{"compound": "Mo3Se5S", "system": "sheet, +0.75% biaxial strain in its plane", "method": "DFT-PBE", "remark": "doubtful", "VBM depth below vacuum [eV]": 5.6}
{"compound": "GaSe (gallium selenide)", "system": "nanosheet, in-plane uniaxial ε = +1.5%, ⊥ shortest lattice translation", "method": "PBE+D3", "VBM depth below vacuum [eV]": 5.8}
{"compound": "BiSb3Se2Te4", "system": "nanosheet, in-plane uniaxial ε = +0.8%, ⊥ shortest lattice translation", "method": "r²SCAN+rVV10", "VBM depth below vacuum [eV]": 5.1}
{"compound": "Sb2S3", "system": "nanosheet, in the unit cell of Sb2Se3", "method": "DFT (LDA)", "VBM depth below vacuum [eV]": 5.6}